Computed values

| formula | space group | functional | absorption of a small sphere in water (400 to 700 nm) [μm²/μm³] | absorption of a small sphere in water (700 to 1350 nm) [μm²/μm³] |
|---|---|---|---|---|
| Y8GeTe4S3 | R-3m | r2SCAN+rVV10 | 21 | 12 |
| LaGdO2 | R-3m | r²SCAN | 52 | 4.6 |
| Sc3Rh2Ge3 | Cmcm | r²SCAN | 14 | 5.3 |
| Ca3Rh9Sn3Si2 | P-62m | r²SCAN | 18 | 5.1 |
| Ti4WPd3 | P4/mmm | r²SCAN | 17 | 5.2 |
| Ca2PdAuP2 | P-6m2 | r²SCAN | 18 | 9.8 |
| Pd3Au | I4/mmm | r²SCAN | 18 | 3.5 |
| ScZr6In | P4/mmm | r²SCAN | 16 | 4.0 |
| TaNb2Sb | P4_2/mmc | r²SCAN | 9.9 | 3.7 |
| Sr2Zn5In | Cmcm | r²SCAN | 22 | 4.5 |
| LaY6Te8 | Fm-3m | r2SCAN+rVV10 | 12 | 26 |
| YAgAs2 | P4/nmm | r²SCAN | 18 | 6.9 |
| SrMg2RhGa | P4/mmm | r²SCAN | 14 | 8.8 |
| Ta2Nb8Rh | C2/m | r²SCAN | 13 | 3.1 |
| Rb3Sr(BO3)2 | P-3m1 | r²SCAN | 0.07 | 6.0 |
| CaAg4Au8 | I4/mmm | r²SCAN | 32 | 2.6 |
| SrNi2Zn2 | Fddd | r²SCAN | 21 | 5.2 |
| ScMgNiCu | F-43m | r²SCAN | 27 | 5.8 |
| BaCa2YAu4 | R-3m | r²SCAN | 33 | 6.9 |
| RbCuPtSe3 | P21/m | r2SCAN+rVV10 | 14 | 2.8 |
| Sc2CuAl3 | Pmm2 | r²SCAN | 18 | 5.4 |
| Sc3NiCu2Zn3 | P-62m | r²SCAN | 20 | 6.5 |
| Au5Sn2Ge2 | C2/m | r²SCAN | 13 | 3.6 |
| Sr2Pd6GaSi | C2/m | r²SCAN | 18 | 7.7 |